| crystal | symmetry | method | volume [Å³ per atom] |
|---|---|---|---|
| Pd3Si4Y2Zn | P-4m2, tetragonal | PBEsol | 17 |